Simulation summary

r²SCAN run on LaIrZn2 in Cmcm finished: interband ε_2 at 0.5 eV = 43, interband ε_2 at 0.75 eV = 38, interband ε_2 at 1 eV = 27, interband ε_2 at 1.25 eV = 21, interband ε_2 at 1.5 eV = 23, interband ε_2 at 2 eV = 18